surface reaction MoF₆(a) → MoF₅(a) + F(a) on the Si termination of tetragonal MoSi₂(112) in the presence of 9.7 preadsorbed F atoms per nm², 1.24 nm² cell by r2SCAN+rVV10//rev-vdW-DF2 (remark: the same calculation in rev-vdW-DF2 missed its lab check on clean surfaces' barriers; the barrier may be too high, as the path starts above the reactants' lowest state; the surface itself rearranges; the layer rearranges into a higher form than its reference, and a lower one may exist; may include a further rebuilding of the surface; any barrier to entering the layer is left out) => ETS − E(gas-phase reactant) -0.89 eV
reaction HCOOH* → HCO* + OH* on Ru(0001) precovered with 1.9 (EtCp) per nm², 1.59 nm² cell by r2SCAN+rVV10//rev-vdW-DF2 (remark: the same calculation in rev-vdW-DF2 missed its lab check on clean surfaces' barriers; any barrier to entering the layer is left out) => ETS − E(gas-phase reactant) -0.70 eV
the reaction AlH3(N(CH3)3)* → AlH2(N(CH3)3)* + H* on Al-terminated θ-CuAl2(001) precovered with 2.2 acac per nm², 1.83 nm² cell, acac: acetylacetonate by RPBE//rev-vdW-DF2 (remark: the layer has a lower arrangement that the search missed; the barrier may be too high, as the path starts above the reactants' lowest state; the layer rearranges into a higher form than its reference, and a lower one may exist) => ETS − E(gas-phase reactant) 1.12 eV
reaction CoCp2* → Co(cyclo[CCHCHCHCH])(Cp)* + H* on Co/Si-terminated CoSi(100) precovered with 20.5 Co per nm², 1.56 nm² cell by r2SCAN+rVV10//rev-vdW-DF2 (remark: the same calculation in rev-vdW-DF2 missed its lab check on clean surfaces' barriers; the energy of spin polarization is rev-vdW-DF2's; the slab's lower magnetic state isn't used) => ETS − E(gas-phase reactant) -1.78 eV
reaction Mo(PhEt)2* → Mo(cyclo[C(CHCH3)CHCHCHCHCH])(PhEt)* + H* on Mo(110) precovered with 4.6 O per nm², 1.75 nm² cell, PhEt: ethylbenzene by rev-vdW-DF2 (remark: this method missed its lab check on clean surfaces' barriers; any barrier to entering the layer is left out) => ETS − E(gas-phase reactant) -1.61 eV
N₂O(ads) → NO(ads) + N(ads) on the Rh(111) surface by RPBE//rev-vdW-DF2 => ETS − E(gas-phase reactant) 0.59 eV
reaction AlCl3* → AlCl2* + Cl* on Al/Ni-terminated NiAl(110) precovered with 7.5 Cl per nm², 0.94 nm² cell by r2SCAN+rVV10//rev-vdW-DF2 (remark: the same calculation in rev-vdW-DF2 missed its lab check on clean surfaces' barriers; the barrier may be too high, as the path starts above the reactants' lowest state; the saddle has no imaginary mode on a rigid slab; any barrier to entering the layer is left out) => ETS − E(gas-phase reactant) 0.21 eV
surface reaction O₂(ads) → 2 O(ads) on Ir(111) with 1.9 preadsorbed EtCp ligands per nm², 1.61 nm² cell by optB88-vdW//rev-vdW-DF2 (remark: the same calculation in rev-vdW-DF2 missed its lab check on clean surfaces' barriers; any barrier to entering the layer is left out) => ETS − E(gas-phase reactant) -1.64 eV
CH₃Br(ads) → CH₃(ads) + Br(ads) on TiN(100) with mixed N/Ti termination by RPBE//rev-vdW-DF2 => ETS − E(gas-phase reactant) 0.48 eV
the reaction SiH3OC(CH3)(CHC(CH3)(O))* → SiH2OC(CH3)(CHC(CH3)(O))* + H* on Si-terminated CoSi2(111) by rev-vdW-DF2 (remark: this method missed its lab check; the saddle is mainly another motion than the bond's breaking) => ETS − E(gas-phase reactant) -0.87 eV